Simulation summary

Calculations on a Pb_Si center (site 5 of 5) in Sn3Si5C6Ge2 (space group P1) (1 out of 10) with r²SCAN+SOC (remark: doubtful: the cells may differ in a second way, such as a distortion that only some of them made, so their differences needn't come from the stated change) yield a DOS within ~0.4 eV of E_F of 0.103 states/eV per atom.